DFT results

Within transition-state theory on optB88-vdW//r2SCAN+rVV10, HfCl4 adsorbed on a full inhibitor layer of (dimethylamino)trimethylsilane (bound by SiMe3(NMe2) → SiC5H14N* + ½ H2; 1.9 per nm²) on bare Cu(110) (1.08 nm² cell) (remark: not checked against measurements; with estimated vibrations) is found to have an Arrhenius E_des for intact molecular desorption at 250 °C of 0.92 eV, a common logarithm of k_des in s⁻¹ for the molecularly adsorbed species leaving intact at 150 °C of 6.3, a common logarithm of k_des in s⁻¹ for the molecularly adsorbed species leaving intact at 250 °C of 8.4 and a common logarithm of k_des in s⁻¹ for the molecularly adsorbed species leaving intact at 350 °C of 9.8.